Q: What does DFT (r2SCAN) give for CsCl-type AuY?
A: The nearest neighbours (Y–Au) is 3.10 Å.

Q: What does DFT (r2SCAN) give for monoclinic GaSc₄AsSe₂ in P2/m?
A: The nearest neighbours (Sc–Ga) is 2.68 Å, the nearest neighbours (Sc–As) is 2.70 Å and the nearest neighbours (Sc–Se) is 2.76 Å.